Computed values

r2SCAN+rVV10 run on PbIn2Cl4 (space group Pbam) finished: formation energy relative to the convex hull = 57 meV atom⁻¹, energy of cohesion = 3.10 eV/atom, density = 4.37 g/cm3, DFT+SOC formation energy = -1.098 eV/atom
r2SCAN+U run on Sr4Mn2O7 (space group P2_1/c) finished: cell volume per atom = 14.2 Å³ per atom
r2SCAN+U run on Zr11VO24 (space group P1) finished: average Bader volume of Zr = 10.0 Å³, average Bader volume of V = 7.5 Å³, average Bader volume of O = 12.7 Å³
DFT (r2SCAN) run on TlUO3F (space group P21/m) finished: cell volume per atom = 16.6 Å³ per atom
DFT (r2SCAN) run on RbNdBeF6 (space group P2_1/m) finished: cell volume per atom = 14.7 Å³ per atom
r2SCAN+U run on V2MoSiO6 (space group P1) finished: me* at 19° from [11−1] = 3.3 m_e, me* at 15° from [1−10] = 4.8 m_e, mn* at 12° to the bc-plane normal = 22 m_e
hybrid DFT (HSE06) run on Cu2MgO4 (space group P3m1) finished: calculated band gap in one spin channel = 1.73 eV
DFT (r2SCAN) run on Ti7Al (space group Fm-3m) finished: Re(ε) at 633 nm = -1.7, imaginary dielectric function ε2(633 nm) = 19